Computed values

[HSE06] RbBrF6 (R-3m): computed Eg = 5.04 eV